Simulation summary

Q: What does rev-vdW-DF2 give for the reaction Ti(NH2)F4* → Ti(NH2)F3* + F* on N/Ti-terminated TiN(100) (remark: this method puts whole depositions too far uphill)?
A: The surface reaction energy ΔE, each adsorbate in its own cell is -0.07 eV.

Task: estimate the RPBE//r²SCAN+rVV10 result for the reaction H2 → H* + H* (on the surface's metal atoms) on bare cubic TaN(100), distorted (A = 1.54 nm² per cell) (remark: not checked against measurements; a structure isn't fully relaxed; its electronic state is in doubt; the ideal slab's distortion is peculiar to this cell).
Answer: reaction energy with the products still adsorbed, referenced to the separated reactants -0.67 eV

Q: What does rev-vdW-DF2 give for the step in which adsorbed CH3NC(CH3)NCH2 and adsorbed O react to give adsorbed CH3NC(CH3)NCH and adsorbed OH on Ru(10-11) (remark: not checked against measurements)?
A: The surface reaction energy ΔE, each adsorbate in its own cell is 0.03 eV.

Task: estimate the r²SCAN+rVV10 result for the reaction Mo(PhEt)2 → Mo(PhEt)* + PhEt (Mo(PhEt)2 = bis(ethylbenzene)molybdenum) on AlN(0001), with NH2 on three in four of the top Al atoms and NH3 on the rest (1.00 nm² cell) (remark: not checked against measurements; a structure isn't fully relaxed; the polar slab has an unscreened field).
Answer: net reaction energy with reactants and products at infinite separation 1.02 eV

Q: What does RPBE//rev-vdW-DF2 give for the decomposition of adsorbed SiH2N(C(CH3)(NCH3))(CH3) to adsorbed Me-amd and SiH2 on Si-terminated MnP-type RhSi(011) (lattice parameters b < a < c) (Me-amd: N,N'-dimethylacetamidinate) (remark: not checked against measurements)?
A: The surface reaction energy ΔE, each adsorbate in its own cell is 0.10 eV.

Task: estimate the optB88-vdW//rev-vdW-DF2 result for the reaction SiC* → C* + Si* on Si-terminated C54-TiSi2(111) (remark: not checked against measurements; the surface itself rearranges).
Answer: surface reaction energy ΔE, each adsorbate in its own cell 0.52 eV

Q: What does optB88-vdW//rev-vdW-DF2 give for the dissociation of adsorbed HI into adsorbed H and I on Al-terminated Al3Ta(110) (remark: not checked against measurements)?
A: The surface reaction energy ΔE, each adsorbate in its own cell is -1.42 eV.

Q: What does r²SCAN+rVV10 give for the reaction Si-N + HCl → Si-Cl + H-N of one molecule with one Si-N bond in glassy Si3N4 (one representative site, d(Si–N) = 1.65 Å, ∠Si–N–Si = 129°, attacked Si bound to 4 N, leaving N to 2 Si) (remark: this method missed its lab check on reaction energies; a learned potential made the glass; other bonds change too; the molecule splits at another bond first; the attacked bond doesn't fully break)?
A: The E(product) − E(empty glass) − E(free molecule) is 1.66 eV.